According to r²SCAN, a neutral Ti vacancy in TiW2Mo4Al (R-3m) (32-atom cell) has a DOS within ~0.4 eV of EF of 0.825 states/eV per atom.
At the r2SCAN-L level, Ga_In in InZr3C (Cmcm) (1 in 6) shows a DOS within ~0.4 eV of EF of 0.646 states/eV per atom.
At the r2SCAN+D3(BJ) level, a neutral O vacancy (site 1 of 3) in Sc5CO5 (C2/m) (33-atom cell) shows a DOS within ~0.4 eV of EF of 0.240 states/eV per atom.
At the GGA-PBEsol level, V5Ba2O9 (P4/mmm) shows a DOS within ~0.4 eV of EF of 0.390 states/eV per atom.
At the SCAN level, a neutral B interstitial in TiCuAl6 (P4/mmm) (32-atom cell) shows a DOS within ~0.4 eV of EF of 0.468 states/eV per atom.
At the r2SCAN+SOC level, Ti2Ba2O5 (P4/mmm) shows a DOS within ~0.4 eV of EF of 0.370 states/eV per atom.
At the GGA-PBEsol level, neutral Vac_V in Au2VTi5 (P-4m2) (32-atom cell) shows a DOS within ~0.4 eV of EF of 1.104 states/eV per atom.
According to r2SCAN+D3(BJ), neutral V_Te (next to 1 Hf and 2 Ta) in TaHfSe2Te2 (P-1) (24-atom cell) has a DOS within ~0.4 eV of EF of 0.387 states/eV per atom.
At the BEEF-vdW level, Ti_Zr (7-fold site) in Zr5Te4 (I4/m) (1 in 15) shows a DOS within ~0.4 eV of EF of 0.708 states/eV per atom.
According to GGA-PBEsol, a neutral Pd vacancy (site 3 of 7) in Pd13Sn2 (P-1) (30-atom cell) has a DOS within ~0.4 eV of EF of 0.987 states/eV per atom.
At the HSE level, Nb substituting for La in LaCuO3 (R-3c) (1 in 8) shows a DOS within ~0.4 eV of EF of 0.195 states/eV per atom.
At the vdW-DF3-opt2 level, neutral V_Au in AlAu2La2 (P4/mbm) (30-atom cell) shows a DOS within ~0.4 eV of EF of 0.773 states/eV per atom.
At the HSE level, Cd_Al in Al2GaC (P6_3/mmc) (1 in 36) shows a DOS within ~0.4 eV of EF of 0.172 states/eV per atom.
According to rVV10, Ga_Au in Au2U (P6/mmm) (1 in 24) (remark: not the ground state) has a DOS within ~0.4 eV of EF of 1.504 states/eV per atom, a spin polarization near the Fermi level of 60.68 %, a net spin magnetic moment per cell of 27.7 μ_B and a maximum spin magnetic moment on a single atom of 1.963 μ_B.
At the GFN1-xTB (tight binding) level, TiMo2S6 (Cm) (remark: doubtful: it relaxed to a cell whose proportions differ from the given one's by over 8%) shows a DOS within ~0.4 eV of EF of 0.508 states/eV per atom.
According to BEEF-vdW, Ag_Cu in L12 Cu3Au (1 in 24) has a DOS within ~0.4 eV of EF of 0.293 states/eV per atom.
According to r²SCAN, Hf substituting for Al in AlB2 (P6/mmm) (1 in 18) has a DOS within ~0.4 eV of EF of 0.104 states/eV per atom.
According to GGA-PBEsol, Zn3AuCu17Pt3 (C2) has a DOS within ~0.4 eV of EF of 0.346 states/eV per atom.
According to r2SCAN+D4, Au3AgMg6Ba (Amm2) has a DOS within ~0.4 eV of EF of 0.473 states/eV per atom.
According to GGA-PBEsol, neutral Ru_i in Ru2La2GeSi (P4mm) (24-atom cell) has a DOS within ~0.4 eV of EF of 0.645 states/eV per atom.
According to HSE, Co_Pt (10-fold site) in Pt2ScY (P2_1/m) (1 in 16) has a DOS within ~0.4 eV of EF of 0.449 states/eV per atom.
At the vdW-DF3-opt1 level, neutral V_Pd (site 3 of 3) in Sn2CuPd5 (Pbam) (32-atom cell) shows a DOS within ~0.4 eV of EF of 0.379 states/eV per atom.
According to SOGGA11, La_Sc (13-fold site) in Sc5P4O (I4) (1 in 15) has a DOS within ~0.4 eV of EF of 0.235 states/eV per atom.
According to GGA-PBEsol, CoMn3V2Si2 (R3m) (remark: doubtful: the average over energy may be far from the value at the Fermi level itself, and can even change the other way) has a DOS within ~0.4 eV of EF of 0.538 states/eV per atom.